DFT results

Crystal, Symmetry, System, Method, Remark, Result
ZrN, "Fm3̄m, cubic", "aluminum diffusion via vacancies, substitutional on the Zr site, paired with V_Zr", RPBE on r²SCAN geometries, not checked against measurements; activation energies built on it missed their lab check, migration barrier (in all three dimensions) 3.68 eV; top of the highest hop in which the guest moves (above the lowest guest-vacancy pair) 1.73 eV
sinoite (Si₂N₂O), -, "interstitial titanium diffusion, path: the lowest for long-range travel along one line, charge +2", r²SCAN, not checked against measurements, migration barrier 0.90 eV
TiN, Fm-3m, Si migration by the interstitial mechanism, HSE06 on r²SCAN geometries, not checked against measurements; a hybrid on so coarse a k-mesh is unreliable in a metal, migration barrier (in all three dimensions) 2.23 eV
Al vacancy on Al-terminated L10 TiAl(001), -, "lowest-energy termination, no surface reconstruction", RPBE, the same calculation in r2SCAN missed its lab check on pure metals' adatoms, "migration barrier 0.61 eV; activation energy of diffusion, formation plus migration (stoichiometric crystal at 300 °C) 1.33 eV"
TaN, "P6̄m2, hexagonal", "aluminum diffusion via vacancies, substitutional on the Ta site, paired with V_Ta", r²SCAN, not checked against measurements; a structure wasn't relaxed in its final electronic state; activation energies built on it missed their lab check, migration barrier (within the (001) plane) 3.41 eV; upper bound on the migration barrier (in all three dimensions) 4.37 eV; top of the highest hop in which the guest moves (above the lowest guest-vacancy pair) 1.20 eV
hcp Co, P63/mmc, "Sn migration by the vacancy mechanism, path: the lowest for long-range travel, on Co's site, paired with a vacancy of Co", PBEsol, -, migration barrier 1.34 eV
HfSiO4, I41/amd, "C migration by the interstitial mechanism, path: the lowest for long-range travel along one line, charge -2", PBEsol, not checked against measurements, migration barrier 1.06 eV
baddeleyite-type HfO₂, -, "diffusion of hafnium-site niobium via hafnium vacancies, path: the lowest for long-range travel along one line, charge -3", HSE06, not checked against measurements, migration barrier 3.30 eV
fcc Ir, Fm-3m, "Cu migration by the vacancy mechanism, path: the lowest for long-range travel, on Ir's site, paired with a vacancy of Ir", PBEsol, -, migration barrier 2.41 eV
cassiterite (SnO₂), -, "interstitial copper diffusion, path: the lowest for long-range travel along one line, charge +1", r²SCAN, not checked against measurements, migration barrier 0.06 eV; migration volume (positive if pressure raises the barrier) -1.4 Å³; slope of the migration barrier with tensile biaxial strain in the (001) plane 29 meV/%; slope of the migration barrier with tensile strain under uniaxial stress along [100] 6 meV/%
cubic GaP, -, "interstitial hydrogen diffusion, path: the lowest for long-range travel, charge +1", HSE06, not checked against measurements, migration barrier 0.83 eV; migration volume (positive if pressure raises the barrier) -6.6 Å³; slope of the migration barrier with tensile biaxial strain in the (001) plane (minimum over orientations) 24 meV/%; slope of the migration barrier with tensile biaxial strain in the (001) plane (maximum over orientations) 76 meV/%; slope of the migration barrier with tensile strain under uniaxial stress along [110] (minimum over orientations) 8 meV/%; slope of the migration barrier with tensile strain under uniaxial stress along [110] (maximum over orientations) 66 meV/%
TaSi₂, "P6₂22, hexagonal", interstitial zinc diffusion, r²SCAN, not checked against measurements, migration barrier (along [100]) 0.85 eV; migration barrier (in all three dimensions) 1.54 eV; solution energy at the highest saddle (against bulk Zn) 4.78 eV